Calculated properties

| Crystal | Case | Functional | Result |
|---|---|---|---|
| gas-phase silylation Ir(C2H4)2Cp + SiH4 → Ir(C2H4)2(SiH3) + CpH | - | ωB97X-D3(BJ) | internuclear separation of the reacting Ir–C bond in the first reactant 2.19 Å; first-reactant Mayer bond order for the Ir–C bond that undergoes reaction 1.98; Hirshfeld charge q_Ir in reactant 1 0.20 e; separation between the H and Si atoms of the second reactant's reacting bond 1.48 Å; H–Si Mayer bond order in the second reactant (reacting bond) 0.96 |
| reactant complex (RC) for the ligand-exchange reaction Ir(CH<sub>2</sub>CHCH<sub>2</sub>)(CO)<sub>3</sub> + BH<sub>3</sub> → IrH(CO)<sub>3</sub> + BH<sub>2</sub>CH<sub>2</sub>CHCH<sub>2</sub> in the gas phase | multiplicity: singlet | ωB97X-D3(BJ) | d(Ir–C) for the bond broken by the reaction 2.16 Å; Mayer bond index of the Ir-C bond that the reaction cleaves 1.75; d(B–H) for the bond broken by the reaction 1.21 Å; Mayer bond index of the B-H bond that the reaction cleaves 1.00; Ir–H distance (bond formed in the reaction) 2.99 Å; Ir-H Mayer bond order (bond formed by the reaction) 0.00 |